Simulation summary

[r²SCAN] Sr2Pd4As3 [I-4m2]: heat of formation = -0.90 eV per atom
[LDA] Sc2Al [P63/mmc], In_Al, 25% In doping: density of electronic states g(E) within roughly 0.4 eV on either side of the Fermi level = 1.178 states/eV per atom
[r²SCAN] MgY2Te4 [C2/m], (010) face, 10.6 Å thick: surface formation energy = 0.53 J/m²
[LDA] SrTeF6 [C2/m], (100) face, 8.9 Å thick: computed lowest direct band-gap energy E_dir = 4.950 eV